DFT results

cubic Na2LiRhH6(110) surface in Fm-3m, #225, 5.1 Å film by LDA => electron affinity 2.26 eV
SrSiAs2, (110) thin film, about 10 Å thick (on the ordered crystal's own axes) by PBEsol => electron affinity 3.19 eV
SnS, sheet by WC => electron affinity 3.22 eV
CdIn4As4Se in R3m, (11-20) surface, 4.3 Å film by PBEsol => electron affinity 3.66 eV
Sr2AsI in R-3m, (11-20) surface, 13.7 Å film by PBEsol => electron affinity 2.38 eV
K6AsBi in P-6m2, (11-20) surface, 11.9 Å film by WC => electron affinity 1.53 eV
cubic ordered Si0.5Sn0.5(001) surface in I213, #199, 7.1 Å film, hydrogen-capped by r²SCAN+SOC => electron affinity 3.91 eV
HgTeSe2, S substituting for Se in a sheet, 1 in 24 by r2SCAN => electron affinity 3.82 eV
CuAlTe2, neutral V_{Cu} defect in a sheet, 36-atom cell by HSEsol (remark: doubtful: the run may have ended in a false, metastable or unconverged electronic or spin state) => electron affinity 5.07 eV
monoclinic SnTeS4 in P2/m, #10, 2D form, 2 layers by PBEsol+D3(BJ) => electron affinity 5.19 eV
rhombohedral AlCl3 in R-3, #148, 2D form, 2 layers by r²SCAN+rVV10 => electron affinity 2.08 eV
trigonal BaIrAlO6(11-20) surface in P312, #149, 10.1 Å film by TM => electron affinity 5.47 eV
Ba4N2HBr in R-3m, (11-20) surface, 10.0 Å film by r²SCAN+D3(BJ)-ATM => electron affinity 1.07 eV
monoclinic Ag2MnCr2S6(010) surface in C2/m, #12, 15.4 Å film by HSE06 => electron affinity 4.88 eV
monoclinic CsAsH(010) surface in C2/m, #12, 5.6 Å film by MS0 => electron affinity 0.67 eV
MgSn2Sb2 in Cmc21, (010) surface, 8.6 Å film by r2SCAN => electron affinity 4.27 eV
monoclinic AgZnGaSe3(010) surface in Cm, #8, 8.0 Å film by r2SCAN => electron affinity 3.90 eV
orthorhombic Sr3AsSb(100) surface in Pmmn, #59, 9.5 Å film by HSEsol => electron affinity 2.52 eV
Cu2InAlS2Se2 in C2, (100) surface, 11.0 Å film by r2SCAN => electron affinity 3.84 eV
monoclinic Ba2PdPH(010) surface in P21/m, #11, 8.8 Å film by r2SCAN => electron affinity 1.38 eV
tetragonal CdSnWO6(100) surface in P42nm, #102, 4.8 Å film by GAM => electron affinity 4.46 eV
orthorhombic InAl2N3(010) surface in Imm2, #44, 14.6 Å film by optB86b-vdW => electron affinity 4.41 eV
monoclinic PbHfO3(110) surface in C2/m, #12, 14.9 Å film by PBEsol => electron affinity 2.56 eV
CuI, sheet by r2SCAN => electron affinity 2.33 eV